Within r2SCAN, an interlayer of oxygen (14.7 atoms/nm²) sandwiched between Si-terminated (111) surfaces of fluorite-structure CoSi2 (order bottom → top, close-packed rows parallel, leads in twin relation) (remark: an idealized interface) is found to have a shortest O-Si distance of 1.60 Å and a shortest O-Co distance of 2.11 Å.

atomic Cl adsorbed on θ-TaN(0001), with a full layer of NH in the places of the next N (adsorbate surface density 1.12 × 10¹⁸ m⁻²) was studied in vdW-DF2 (remark: not checked against measurements; an idealized termination), where its adsorption energy (negative if bound) equals -2.20 eV and its adsorption energy (against half a free Cl2 molecule) equals -1.06 eV.

gaseous PFBr⁻ (singlet, anion of: bromofluorophosphorus) was studied in r2SCAN-D4//ωB97X-D3(BJ), where its electronic energy of the triplet relative to the singlet equals 0.11 eV.

the aqueous reaction HF + Si(OH)3(OSiF2(OH)) → SiF3(OH) + Si(OH)4 (undissociated molecules at 1 mol/L in pure water, no explicit solvent) was studied in r2SCAN-D4/SMD//B3LYP-D4 (remark: checked against only a few measurements; the continuum hydrates HF too weakly), where its Gibbs energy of reaction at 25 °C equals -25.7 kJ/mol.

Within rev-vdW-DF2, the reaction CH3CH2OH* → CH3CHOH* + H* on Ru(0001) (remark: not checked against measurements) is found to have a reaction energy (each species adsorbed separately) of -0.22 eV.

Within ωB97X-D3(BJ), gaseous Ru(PhEt)(cod) (name: (1,5-cyclooctadiene)(ethylbenzene)ruthenium) is found to have a zero-point energy of 9.394 eV.

the gas-phase reaction [W(NH2)5]2 → 2 W(NH2)5 was studied in a collision-limit estimate on ωB97M-V//PBE0-D3(BJ) (remark: not checked against measurements; spin-contaminated; a ground state's spin is unsure; at the collision or kT/h limit), where its log10 of an upper bound on the high-pressure rate constant in s⁻¹ (200 °C) equals 13.0.

Within r2SCAN on HSE06 geometries, interstitial O in HfO2 (Pca21) (charge +1, spin 1/2, about C1 symmetry, nucleus: O with 3 Hf at 2.06 to 2.16 Å, 3.38 Å from the atom with the most spin) (remark: this charge is never the stable one; the electron may be partly the host's own; in a test radical the isotropic part was over 25% off the all-electron value) is found to have an isotropic ¹⁷O hyperfine coupling a of -6.14 MHz and an axial ¹⁷O hyperfine coupling b (A∥ = a + 2b) of -5.23 MHz.

Within r2SCAN ΔSCF on r2SCAN+rVV10 geometries, an N atom (bonded to 3 C, and to Al of the surface) of intact adsorbed NMe3 on amorphous Al2O3 surface with OH at an areal density of 7.2 nm⁻² (adsorbed at a surface density of 0.90 × 10¹⁴ per cm²) (remark: one small patch, and a learned potential made the glass; the surface is metastable, as it has a lower form) is found to have a core-level N 1s binding energy (from the vacuum level of the adsorbate-free surface, calibrated to one measured line) of 405.75 eV.

Within scalar-relativistic ωB97M-V, the isolated neutral Rb–W diatomic system (for the lowest-energy unrestricted determinant found) (remark: unlike r2SCAN's) is found to have a net number of unpaired spins (0.35 Å apart) of 1 and a net number of unpaired spins (1.8 Å apart) of 3.

Within BEEF-vdW on rev-vdW-DF2 geometries, an ordered monolayer of the alcohol C8H18O (R-OH → RO* + ½ H2, R = octyl) on bare Co(0001) (remark: this kind of calculation missed its lab check) is found to have a packing density with the lowest energy per molecule (out of 3.81, 4.76 and 5.44) of 3.81 molecules/nm².

Within RPBE//rev-vdW-DF2, CH3C(C)CH2* dissociation to CH2CC* + CH3* on β-Mo2N(001) (Mo/N termination) is found to have an activation barrier from the adsorbed reactant of 1.09 eV.

F on O's site in amorphous In-Ga oxide (In:Ga = 1:5) (at an O site originally bonded to Ga at 1.87 Å, Ga at 1.89 Å, In at 2.13 Å) was studied in HISS (remark: a learned potential made the glass; not checked against measurements; one site in one model), where its reaction energy of filling the O vacancy (negative if favourable) (from ½F2, charge 0 when empty and +1 when filled, Fermi level at the conduction band minimum) equals -4.42 eV.

Within r2SCAN + T-matrix and Boltzmann transport, the Cr_{i} defect in zinc-blende BP (F-43m) (electrically neutral, 1x10^20 defects/cc) (remark: this method missed its lab check) is found to have a lattice thermal conductivity at 300 K (with only the defect's force-constant change, as if it had no mass) of 238 W/(m K).

Within vdW-DF2, Co2(CO)8 on the bare copper (111) surface (associative (non-dissociative) adsorption at 1.14 nm⁻²) (remark: the same calculation in r2SCAN+rVV10 missed its lab check; at best metastable, as a reacted form is lower in r2SCAN+rVV10) is found to have an adsorption energy (negative if bound) of 0.37 eV.

A nearest-neighbor Cu_{Zn}–F_{O} pair in wurtzite ZnO (P63mc) (charge +1, spin 1/2, about Cs symmetry, nucleus: Zn with 4 O at 1.96 to 1.97 Å, 3.32 Å from the atom with the most spin, mean of 2 alike) was studied in r2SCAN on HSE06 geometries (remark: the isotropic part lacks core polarization), where its isotropic ⁶⁷Zn hyperfine coupling a equals -1.96 MHz and its axial ⁶⁷Zn hyperfine coupling b (A∥ = a + 2b) equals 0.37 MHz.